DFT results

r2SCAN+rVV10 run on TlGeI3 (space group No. 62), neutral germanium vacancy, Ge-rich limit finished: formation energy = 1.59 eV
DFT (r2SCAN) run on Y3GeN2 (space group No. 12), neutral nitrogen vacancy, N-rich limit finished: formation energy = 4.37 eV
DFT (r2SCAN) run on Cu4ZrS4 (space group No. 121), neutral copper vacancy, Cu-rich limit finished: formation energy = 0.39 eV
DFT (r2SCAN) run on orthorhombic perovskite strontium hafnate (space group No. 62), neutral hafnium vacancy, Hf-rich limit finished: formation energy = 16.72 eV
DFT (r2SCAN) run on normal spinel magnesium gallate, neutral oxygen vacancy, O-rich limit finished: formation energy = 5.91 eV
r2SCAN+U run on Sr3MnTiO7 (space group No. 107), neutral oxygen vacancy, O-rich limit finished: formation energy = 2.14 eV
DFT (r2SCAN) run on CZTS (Cu2ZnSnS4) (space group No. 82), neutral copper vacancy, Cu-rich limit finished: formation energy = 0.66 eV
r2SCAN+rVV10 run on K3Au3Sb2 (space group R-3m), neutral Au vacancy, Au-rich finished: formation energy = 1.13 eV
DFT (r2SCAN) run on Zn2InGaO5 (space group No. 194), neutral oxygen vacancy, O-rich limit finished: formation energy = 4.49 eV
hybrid DFT (HSE06) run on PtSnO4 (space group I41md), neutral O vacancy, O-rich finished: formation energy = 3.22 eV
DFT (r2SCAN) run on Sc2SeS2 (space group No. 71), neutral sulfur vacancy, S-rich limit finished: formation energy = 4.21 eV
r2SCAN+rVV10 run on AgSbTe (space group No. 62), neutral tellurium vacancy, Te-rich limit finished: formation energy = 1.27 eV
r2SCAN+rVV10 run on SrBi2O4 (space group No. 12), neutral oxygen vacancy, O-rich limit finished: formation energy = 3.57 eV
DFT (r2SCAN) run on SrPr2O4 (space group No. 62), neutral oxygen vacancy, O-rich limit finished: formation energy = 6.57 eV
r2SCAN+rVV10 run on chalcopyrite copper indium telluride, neutral copper vacancy, Cu-rich limit finished: formation energy = 0.14 eV
r2SCAN+rVV10 run on KLaSiSe4 (space group No. 4), neutral selenium vacancy, Se-rich limit finished: formation energy = 2.48 eV
DFT (r2SCAN) run on Er2FeIr3 (space group P63/mmc), neutral Fe vacancy, Fe-rich finished: formation energy = 2.10 eV
DFT (r2SCAN) run on Hf4AlC2N (space group No. 194), neutral nitrogen vacancy, N-rich limit finished: formation energy = 3.47 eV
r2SCAN+U run on LiNiNbO4 (space group P4322), neutral O vacancy, O-rich finished: formation energy = 5.94 eV
DFT (r2SCAN) run on Sr3Mn2O7 (space group I4/mmm), neutral O vacancy, O-rich finished: formation energy = 2.75 eV
DFT (r2SCAN) run on Nb5C4 (space group No. 87), neutral carbon vacancy, C-rich limit finished: formation energy = 1.42 eV
DFT (r2SCAN) run on Hf2TiO6 (space group No. 136), neutral oxygen vacancy, O-rich limit finished: formation energy = 6.62 eV
DFT (r2SCAN) run on ThTaN3 (space group No. 62), neutral tantalum vacancy, Ta-rich limit finished: formation energy = 9.50 eV
HSE06+D3 run on Na2Pb3S4 (space group No. 12), neutral sulfur vacancy, S-rich limit finished: formation energy = 2.36 eV